DFT results

| Compound | Space group | Functional | Density of states within about 0.4 eV of the Fermi energy [states/eV per atom] |
|---|---|---|---|
| WMo₂ | Fmmm, No. 69 | HSEsol+SOC | 0.408 |